Computed values

Compound, System, Method, Remark, Result
the aqueous oxidation of the Si-H bond of Si(OSiH3)3-H (a cluster model of silicon's native oxide) by H2O2 with F⁻, "3 further explicit waters, etchant at 1 mol/L, its parts already together, multistep oxidation", ωB97M-V/SMD//B3LYP-D4, "this method missed its lab check; probably too high, as this functional overestimates saddles with a long O-O bond", "electronic energy of the second transition state relative to the separated reactants (H-O forms, Si-H breaks, O-O breaks and 2 H transfers) 60.4 kJ/mol"
the aqueous oxidation of the Si-Si bond of Si(SiH3)2(OH)-SiH3 (a cluster model of silicon) by HO2⁻, "1 further explicit water, etchant at 1 mol/L, multistep oxidation", ωB97M-V/SMD//B3LYP-D4, "this method missed its lab check; the vibrations don't confirm a saddle; with so few waters the separated reactants lie too high, so the etchant seems too reactive", "electronic energy of the second transition state relative to the separated reactants (Si-O forms, Si-Si breaks, O-O breaks and H transfer) -55.5 kJ/mol"
Si–Si bond cleavage by aqueous OH⁻ at the (100)-like SiHF-Si edge site of the H-terminated Si10 cage cluster, "3 additional explicit H₂O, etchant at 1 mol L⁻¹, associative reaction path", ωB97M-V/SMD//B3LYP-D4, "this method missed its lab check; no saddle was found, so a constrained structure stands in for it", electronic energy of TS2 (Si–Si bond cleavage) relative to separated reactants -89.2 kJ mol⁻¹
the aqueous cleavage of the Ge-O bond of GeH2(GeH3)-OH (a cluster model of germanium) by HCl, "3 further explicit waters, etchant at 1 mol/L, its parts already together, associative path", ωB97M-V/SMD//B3LYP-D4, "this method missed its lab check; no saddle was found, so a constrained structure stands in for it", "relative electronic energy of TS2 (Ge-O scission, separated reactants as zero) -46.9 kJ mol⁻¹"
reaction in which H2O2 in water oxidizes the indium–antimony bond of the InSb model cluster In(OH)2(H2O)-SbH2, "3 more waters included explicitly, 1 mol dm⁻³ etchant, oxidation proceeds stepwise", ωB97M-V/SMD//B3LYP-D4, "this method missed its lab check; probably too high, as this functional overestimates saddles with a long O-O bond; includes the metal's uptake of water; the metal may hold too few waters", "electronic energy of the second transition state relative to the separated reactants (Sb-O forms, In-Sb breaks, O-O breaks and H transfer) 44.1 kJ/mol"
"aqueous Si(OSiH3)3-OSiH3 + HF2⁻ reaction (Si–O cleavage, SiO2 cluster model)", "3 additional explicit H₂O, etchant at 1 mol L⁻¹, associative reaction path", ωB97M-V/SMD//B3LYP-D4, this method missed its lab check; the vibrations don't confirm a saddle, "ΔE(TS2, H transfer) relative to separated reactants -34.3 kJ mol⁻¹"
aqueous cleavage of the Ge-O bond of Ge(GeH3)3-OGeH3 (a cluster model of germanium's native oxide) by OH⁻, "3 additional explicit H₂O, etchant at 1 mol L⁻¹, associative reaction path", ωB97M-V/SMD//B3LYP-D4, "this method missed its lab check; no saddle was found, so a constrained structure stands in for it", "relative electronic energy of TS2 (Ge-O scission, separated reactants as zero) -28.9 kJ mol⁻¹"
reaction of the F⁻ anion with Si(GeH3)2(OH)–GeH3 (model compound for SiGe) that cleaves the Si–Ge linkage in water, "3 additional explicit H₂O, etchant at 1 mol L⁻¹, associative reaction path", ωB97M-V/SMD//B3LYP-D4, "this method missed its lab check; no saddle was found, so a constrained structure stands in for it", "relative electronic energy of TS2 (Si-Ge scission, separated reactants as zero) -30.6 kJ mol⁻¹"
aqueous oxidation of the Si-H bond of Si(OSiH3)(SiH3)(OH)-H (a cluster model of silicon with oxygen) by HO2⁻, "3 more waters included explicitly, 1 mol dm⁻³ etchant, oxidation proceeds stepwise", ωB97M-V/SMD//B3LYP-D4, "this method missed its lab check; probably too high, as this functional overestimates saddles with a long O-O bond", "electronic energy of the second transition state relative to the separated reactants (H-O forms, Si-H breaks and O-O breaks) -14.1 kJ/mol"
aqueous cleavage of the Si-N bond of Si(NH2)2F-NHSiH3 (a cluster model of silicon nitride) by H2O2 (keeping its O-O bond), "3 additional explicit H₂O, etchant at 1 mol L⁻¹, associative reaction path", ωB97M-V/SMD//B3LYP-D4, this method missed its lab check; a structure keeps a stray imaginary mode, "ΔE(TS2, H transfer) relative to separated reactants -16.5 kJ mol⁻¹"
"aqueous Si(GeH3)3-GeH3 + OH⁻ reaction (Si–Ge cleavage, SiGe cluster model)", "3 additional explicit H₂O, etchant at 1 mol L⁻¹, associative reaction path", ωB97M-V/SMD//B3LYP-D4, "this method missed its lab check; no saddle was found, so a constrained structure stands in for it", "relative electronic energy of TS2 (Si-Ge scission, separated reactants as zero) -6.6 kJ mol⁻¹"
oxidation of the Si–H bond in Si(OH)2F-H by peracetic acid in aqueous solution, "3 more waters included explicitly, 1 mol dm⁻³ etchant, oxidation proceeds stepwise", ωB97M-V/SMD//B3LYP-D4, "this method missed its lab check; probably too high, as this functional overestimates saddles with a long O-O bond", "electronic energy of the second transition state relative to the separated reactants (H-O forms, Si-H breaks and O-O breaks) 30.6 kJ/mol"
the aqueous oxidation of the Si-H bond of Si(SiH3)F2-H (a cluster model of silicon) by H2O2, "3 further explicit waters, etchant at 1 mol/L, multistep oxidation", ωB97M-V/SMD//B3LYP-D4, "this method missed its lab check; probably too high, as this functional overestimates saddles with a long O-O bond", "electronic energy of the second transition state relative to the separated reactants (H-O forms, Si-H breaks, O-O breaks and H transfer) 46.2 kJ/mol"
"the aqueous cleavage of the Si-Si bond of Si(OH)-Si at a corner of a ten-atom cage cut from silicon and capped with H, as on a (111) face (a cluster model of silicon) by HF2⁻", "3 further explicit waters, etchant at 1 mol/L, associative path", ωB97M-V/SMD//B3LYP-D4, "this method missed its lab check; no saddle was found, so a constrained structure stands in for it", electronic energy of the second transition state relative to the separated reactants (Si-Si breaks and H transfer) 2.5 kJ/mol